Calculated properties

Within rev-vdW-DF2, the band of the umbrella of CH3 bonded to three Mo (mixed with the antisymmetric deformation of CH3 bonded to three Mo; one mode per cell) at the reacting site after the step AlMe2(OiPr) → AlMe(OiPr)* + Me* on bare Mo(110) (1.1 nm² cell) (remark: such values missed their lab check in r2SCAN+rVV10; the product may have lower forms) is found to have a ν̃_harm of 1216 cm^-1.
One Ar atom in amorphous Si44O66 cell representing SiOₓ at x = 1.5 (at one cell's bottleneck, in a ring of 7 Si and 5 O atoms, centred 1.96 Å from the nearest atom of the undisturbed glass, closest contact Ar to O 2.54 Å) was studied in transition-state theory on r2SCAN+rVV10 (remark: not checked against measurements; the glass is a bond-switching model; uncertain by an order of magnitude or more; a real film may be far more permeable), where its base-10 logarithm of the gas permeability of that cell in mol/(m·s·Pa) at 25 °C in the dilute limit equals -41.9, its base-10 logarithm of the gas permeability of that cell in mol/(m·s·Pa) at 200 °C in the dilute limit equals -31.7, its base-10 logarithm of the gas permeability of that cell in mol/(m·s·Pa) at 400 °C in the dilute limit equals -26.5 and its base-10 logarithm of the gas permeability of that cell in mol/(m·s·Pa) at 900 °C in the dilute limit equals -21.2.
oxygen vacancy with incorporated hydrogen near the interface between amorphous Al2O3 and the amorphous SiO2 beneath it (1.2 Å into the amorphous Al2O3 from interface 2) was studied in HISS (remark: one site in one model; not checked against measurements), where its hydrogen binding energy (positive when bound, relative to the free atom) for a charge-conserving reaction at q = +1 equals 4.17 eV, its hydrogen binding energy (positive when bound, relative to the free atom) for a charge-conserving reaction at q = 0 equals 1.41 eV, its hydrogen binding energy (positive when bound, relative to the free atom) for a charge-conserving reaction at q = -1 equals 3.29 eV and its H binding energy with EF at the conduction band edge of a-Al2O3 (free-atom reference, positive = bound) equals 3.02 eV.
Within HSE06-D3(BJ)//r2SCAN+rVV10, the reaction Cu* + 2 Cl* + 2 SMe2(g) → Cu vacancy + CuCl2(SMe2)2(g) at a top Cu atom (originally bonded to 4 Cl) on CuCl2(001) (1.67 nm² cell) (remark: not checked against measurements; a lower magnetic state may exist; its electronic state is in doubt) is found to have a ΔE_overall per atom removed of 1.58 eV.
Within HSE06 ΔSCF on r2SCAN+rVV10 geometries, an Al atom (in C4H10AlO; bonded to O and C, and to 2 Ge of the surface) of the adsorbed product of the step AlMe2(OiPr) → AlMe(OiPr)* + Me* on bare Ge(100), with buckled dimers (p(2×2)) (coverage 0.78 per nm²) (remark: not checked against measurements; the product may have lower forms) is found to have an Al 2p3/2 core-level binding energy shift ΔEB referenced to Al bonded to O and 2 C in the free Al(CH3)2(OiPr) molecule of -0.77 eV.
N on O's site near the interface of Al2SiO5 on GaN(0001) (0.8 Å into the amorphous Al2SiO5 from interface 1, the Ga face, (0001), of GaN against Al2SiO5, at a site bonded to 2 Al + 1 Ga) was studied in HSE06 (remark: one site in one model; a metastable level; not converged with the cell's size; this method missed its lab check), where its (+2/+1) charge transition level above the VBM of GaN equals 1.73 eV, its (+2/+1) charge transition level below the CBM of GaN equals 1.48 eV, its (+2/+1) charge transition level above the a-Al2SiO5 VBM equals 2.53 eV, its CTL (+2/+1) depth below the a-Al2SiO5 CBM equals 3.19 eV, its (+1/0) charge transition level above the VBM of GaN equals 0.78 eV and its (+1/0) charge transition level below the CBM of GaN equals 2.43 eV.
Within rev-vdW-DF2, SiH2I2 on NiSi(111) (Ni/Si termination) precovered by N,N′-dimethylacetamidinate at 1.9 per nm² (1.54 nm² cell, Me-amd: N,N'-dimethylacetamidinate) (remark: this method missed its lab check on clean surfaces; a pose with a barely broken bond is lower; an adsorbed state may be short-lived; it may split as it lands; the search may have missed a lower arrangement of the layer; the clean surface's cell may differ in width; it binds differently on the clean surface) is found to have a change in adsorbate binding energy from the clean surface (positive = weakened, negative = strengthened) of 0.02 eV.
The F_O–F_O center in cubic scandia in Ia-3, no. 206 (charge 0) was studied in r2SCAN (remark: such values missed their lab check), where its initial-state O 1s core-level shift ΔEB with respect to the perfect crystal for the atom at 2.3 Å from the defect centre equals 0.18 eV, its initial-state O 1s core-level shift ΔEB with respect to the perfect crystal for the atom at 2.6 Å from the defect centre equals 0.00 eV, its initial-state O 1s core-level shift ΔEB with respect to the perfect crystal for the atom at 2.9 Å from the defect centre equals -0.30 eV, its initial-state O 1s core-level shift ΔEB with respect to the perfect crystal for the atom at 3.0 Å from the defect centre equals 0.09 eV, its initial-state O 1s core-level shift ΔEB with respect to the perfect crystal for the atom at 3.2 Å from the defect centre equals 0.03 eV and its initial-state O 1s core-level shift ΔEB with respect to the perfect crystal for the atom at 4.0 Å from the defect centre equals 0.06 eV.
Within transition-state theory on r2SCAN+rVV10 with PBEsol's prefactor, a single nickel adatom at an A-type step, with its square microfacet, on Pd(111) (remark: this method missed its lab check on barriers; the slab's magnetism may be an artefact; only a scale, as the barrier is under 3 kT) is found to have a terrace hopping rate per path at 400 °C of 1.8e+11 s⁻¹.
An O atom (bonded to 4 Zn; 2.55 Å from the defect) at an O vacancy holding one H (charge -1; as H on metal; the missing O was bonded to 2 Ga and 2 Zn; nearest metals Ga at 1.1 Å, Ga at 1.7 Å, Zn at 2.3 Å, Zn at 2.4 Å and Zn at 3.5 Å) in a-GaZnO (Ga:Zn = 1:1) was studied in r2SCAN (remark: such values missed their lab check; a learned potential made the glass; metals trap two of the electrons), where its NQCC C_Q for ¹⁷O equals -3.32 MHz and its quadrupolar asymmetry parameter ηQ equals 0.57.
Within r2SCAN+rVV10 with HSE06 band edges, Rh on Sb's site in orthorhombic Sb2Se3 in Pnma (on the 4c site with 5 Se neighbours at a mean 2.84 Å) (remark: less sure for a partly filled d or f shell; a charge may not be stable) is found to have a (0/4−) level relative to the valence band maximum of 1.16 eV and a (0/4−) level's depth below the conduction band minimum of 0.25 eV.
CH3NH2 adsorbed on the Pt(111) surface was studied in detailed balance with unit sticking on rev-vdW-DF2 (remark: this method missed its lab check on binding energies), where its base-10 logarithm of the desorption rate constant in s⁻¹ at 200 °C equals 2.5, its base-10 logarithm of the desorption rate constant in s⁻¹ at 300 °C equals 4.9 and its base-10 logarithm of the desorption rate constant in s⁻¹ at 400 °C equals 6.6.
Within PBEsol ΔSCF on r2SCAN+rVV10 geometries, a C atom (in C5H4; bonded to H and 2 C, and to W of the surface; one of 2 alike) of the adsorbed product of the step C5H5* → C5H4* + H* (earlier: Cp is adsorbed alone) on adsorbate-free W (110) facet (coverage 0.88 per nm²) (remark: its lab check passed, but had no case like this; the product may have lower forms) is found to have an EB(C 1s) (EF = 0, calibrated to one experimental line) of 284.81 eV.
Within r2SCAN molecular dynamics, the recoil ejection of Si(OH) from the surface of amorphous Si2N2O with 1.7 NH2, 3.4 OH and 3.4 NH per nm² (kick along the outward normal to the group Si(OH) as a whole, which has 1 Si-O and 2 Si-N bonds to the surface and whose Si lies 2.26 Å below the highest atom, 1.18 nm² cell at 0 K, one trajectory after a recoil of 21.47 eV, the departing fragment being the kicked atoms with any ligands that hung on them, less any that have broken away) (remark: a learned potential made the glass) is found to have an E_kin,n of the outgoing fragment at 5.66 fs of 18.79 eV, an E_kin,n of the outgoing fragment at 11.49 fs of 14.27 eV, an E_kin,n of the outgoing fragment at 18.41 fs of 9.61 eV, an E_kin,n of the outgoing fragment at 27.08 fs of 6.36 eV, an E_kin,n of the outgoing fragment at 37.86 fs of 4.00 eV and an E_kin,n of the outgoing fragment at 51.86 fs of 2.82 eV.
Within r2SCAN-D4/SMD//B3LYP-D4 with no outer waters, the aqueous equilibrium [Ga(C6H4O2)2(H2O)]⁻ + C6H4O2²⁻ ⇌ [Ga(C6H4O2)3]³⁻ + H2O (ligand, in any protonation state: catecholate) (remark: the same calculation in ωB97M-V/SMD missed its lab check; the method's mean absolute error on like measurements is 10.1 log units) is found to have a log K for binding at 25 °C of 20.9.
Within PBEsol ΔSCF on r2SCAN geometries, the point defect H_i in gallium antimonide-I (charge +1, atom: Sb with 1 H at 1.76 Å and 3 Ga at 2.67 Å, 1.8 Å from the defect) (remark: such values missed their lab check, which had only other elements; one k-point can split like atoms by about 0.3 eV; less sure, as charge may have moved towards the hole) is found to have a ΔEB(Sb 3d) relative to the perfect crystal of 0.69 eV.
antipolar orthorhombic (Pbca) ZrO2 with Se on 6.25% of the anion sites (stress-free, Zr32O60Se4 cell) was studied in r2SCAN (remark: not checked against measurements), where its shortest edge length of the pseudo-cubic unit cell equals 5.125 angstrom, its bpc (apc ≤ bpc ≤ cpc) equals 5.176 angstrom and its longest pseudocubic lattice parameter equals 5.369 angstrom.
Within DD-RSH-CAM, Cr on Mg's site in Mg3CdTe4 in P-43m (an ordered alloy) (remark: this method missed its lab check) is found to have a lowest value of q among the stable charge states of -1 e.
Within r2SCAN+rVV10, AlN(10-10) terminated by one F per top Al and one H per top N, with 1.1 N/nm² substituted by 3 F apiece (0.93 nm² cell) (remark: a rebuilt layer, which a real surface needn't reach) is found to have a vacuum level shift relative to the unmodified surface, referenced to the electrostatic potential deep in the slab of 0.28 eV.
Within r2SCAN, a Zn atom (bonded to 4 O at 1.96 to 2.01 Å) in a-InZnO (In:Zn = 1:3) (defect-free, quenched sample 7) (remark: such values missed their lab check; a learned potential made the glass; the sign means little, as η is near 1) is found to have a zinc-67 quadrupolar coupling C_Q of -17.3 MHz and a quadrupolar asymmetry parameter ηQ of 0.96.
An H atom (of a hydroxyl; nearest O at 0.966 and 2.10 Å; its O has Ga at 1.91 Å (which has 3 O), Zn at 1.98 Å (4 O)) at interstitial H (charge -1; as a hydroxyl; nearest metals Zn at 2.3 Å, Ga at 2.5 Å, Ga at 3.1 Å, Zn at 3.4 Å and Ga at 3.4 Å) in a-GaZnO (Ga:Zn = 2:1) was studied in HSE06 on r2SCAN geometries (remark: such values missed their lab check, which had only other elements; a learned potential made the glass; metals trap two of the electrons), where its ²H QCC (C_Q) equals 0.301 MHz and its quadrupolar asymmetry parameter ηQ equals 0.06.
2H-MoTe2 (P63/mmc) with Se on 6.25% of the Te sites (1.6×10²¹ cm⁻³) (bulk layered crystal, periodic array of neutral dopants, at the undoped r2SCAN+rVV10 lattice) was studied in r2SCAN+rVV10 (remark: not checked against measurements), where its mean lattice strain Δa/a on cell relaxation equals -0.364 %, its relative c-axis expansion expected on cell optimization equals -0.195 %, its strain ⊥ c expected on cell optimisation equals -0.449 %, its relative change in lattice parameter per unit dopant concentration equals -2.25 Å^3 and its calculated bandgap variation arising from impurity-induced lattice strain alone equals 0.002 eV.
Within RPBE//rev-vdW-DF2, Ti(N(CH3)2)2Cl2 adsorbed on Al-terminated γ-TiAl(110) precovered with 5.8 C2H5 per nm² (1.37 nm² cell) (remark: the same calculation in rev-vdW-DF2 missed its lab check on clean surfaces; the surface itself rearranges; may include a further rebuilding of the surface; it binds differently on the clean surface) is found to have a change in adsorbate binding energy from the clean surface (positive = weakened, negative = strengthened) of 0.70 eV.
Within r2SCAN, an O atom (bonded to 4 In; 3.14 Å from the defect) at an O vacancy with one H 2.3 Å away (charge -1; as H on metal; the missing O was bonded to 1 In and 2 Zn; the metals nearest to the vacant site are Zn at 1.5 Å, Zn at 1.6 Å, In at 1.8 Å, In at 3.0 Å and In at 3.7 Å) in a-InZnO (In:Zn = 5:1) (remark: not checked against measurements; a learned potential made the glass; it may ionize in a larger cell; metals trap two of the electrons, and in HSE06 such forms are almost never as stable as charge +1; without the cell's charged background, about 0.2 eV higher per unit of positive charge; with the core hole its sign may differ) is found to have an O 1s XPS binding energy shift (initial-state approximation) referenced to the mean of all O sites in the defect-free film of 0.29 eV and an initial-state O 1s core-level binding energy shift relative to the same atom in the defect-free structure of -0.03 eV.